Cs5RbPtTe2 (cesium rubidium platinum telluride) (Amm2), (0 0 1)-oriented surface by r2SCAN+rVV10 → surface energy 0.29 J/m2